Simulation summary

r²SCAN predicts that the (100) facet of tetragonal GdPdSb2 [P4/nmm, No. 129] (slab thickness = 8.8 Å) has a total magnetic moment per atom of 1.8 μ_B/atom.
GGA-PBEsol gives the (100) facet of orthorhombic Fe3Al2B2 [Cmmm, No. 65] (slab thickness = 4.3 Å) a total magnetic moment per atom of 0.6 μ_B/atom.
r²SCAN predicts that the (110) facet of tetragonal Cr4Rh4Ni5 [I4/m, No. 87] (slab thickness = 19.4 Å) has a total magnetic moment per atom of 0.9 μ_B/atom.
r²SCAN gives the (10-10) surface of Y2MnGa3 [P63/mmc] (9.5 Å film) a total magnetic moment per atom of 0.6 μ_B/atom.
HSE predicts that the (11-20) facet of rhombohedral Ti3CrN4 [R-3m, No. 166] (slab thickness = 7.4 Å) has a total magnetic moment per atom of 0.4 μ_B/atom.
r²SCAN predicts that the (100) facet of tetragonal CeIrGe3 [I4mm, No. 107] (slab thickness = 8.7 Å) has a total magnetic moment per atom of 0.1 μ_B/atom.
WC predicts that the (10-10) surface of Zr2VFe3 [P63/mmc] (13.0 Å film) (remark: doubtful) has a total magnetic moment per atom of 0.6 μ_B/atom.
revTPSS predicts that the (11-20) facet of trigonal Rb2NaMnH6 [P-3m1, No. 164] (slab thickness = 11.9 Å) has a total magnetic moment per atom of 0.2 μ_B/atom.
GGA-PBEsol gives rhombohedral Co4Cu [R-3m, No. 166] a total magnetic moment per atom of 1.3 μ_B/atom.
r²SCAN predicts that monoclinic Pt2CoCu4 [C2/m, No. 12] has a total magnetic moment per atom of 0.3 μ_B/atom.
GGA-PBEsol predicts that the (100) facet of monoclinic Co3Pt2Ni4 [C2/m, No. 12] (slab thickness = 11.4 Å) has a total magnetic moment per atom of 1.0 μ_B/atom.
GGA-PBEsol gives tetragonal FeIr2Ni [I-4m2, No. 119] a total magnetic moment per atom of 0.6 μ_B/atom.
r2SCAN+rVV10 gives a sheet of CrAlSe3 [Cmc21] (1 layer) a total magnetic moment per atom of 0.6 μ_B/atom.
HSE predicts that the (101) facet of tetragonal EuFe2Si2 [I4/mmm, No. 139] (slab thickness = 3.6 Å) has a total magnetic moment per atom of 2.2 μ_B/atom.
r²SCAN predicts that the (10-11) facet of rhombohedral Fe3Ge2 [R-3m, No. 166] (slab thickness = 16.7 Å) has a total magnetic moment per atom of 1.4 μ_B/atom.
GGA-PBEsol predicts that the (100) facet of tetragonal Pb2FeTaO6 [I4/m, No. 87] (slab thickness = 11.2 Å) (remark: not the ground state) has a total magnetic moment per atom of 0.5 μ_B/atom.
GGA-PBEsol gives the (010) facet of orthorhombic ZrMnP [Pnma, No. 62] (slab thickness = 7.2 Å) a total magnetic moment per atom of 0.7 μ_B/atom.
HSE gives the (110) facet of tetragonal CoAg3Zn4 [P4/mmm, No. 123] (slab thickness = 6.0 Å) a total magnetic moment per atom of 0.2 μ_B/atom.
DFT-LDA predicts that the (110) surface of TaCo2Al [Fm-3m] (6.2 Å film) has a total magnetic moment per atom of 0.0 μ_B/atom.
r²SCAN predicts that the (110) facet of tetragonal RuCoCu2 [P4/mmm, No. 123] (slab thickness = 5.3 Å) (remark: doubtful: the cell isn't fully relaxed) has a total magnetic moment per atom of 0.8 μ_B/atom.
vdW-DF-cx gives a 2D slab of rhombohedral Ti3VTe8 [R-3m, No. 166] (2 layers thick) a total magnetic moment per atom of 0.1 μ_B/atom.
GGA-PBEsol predicts that tetragonal Co2Ni [I4_1/amd, No. 141] has a total magnetic moment per atom of 1.3 μ_B/atom.
r²SCAN gives the (001) facet of monoclinic MnNi3Ga [C2/c, No. 15] (slab thickness = 8.2 Å) a total magnetic moment per atom of 1.0 μ_B/atom.
GGA-PBEsol predicts that the (100) facet of orthorhombic K2AgVSe4 [Fddd, No. 70] (slab thickness = 5.9 Å) has a total magnetic moment per atom of 0.1 μ_B/atom.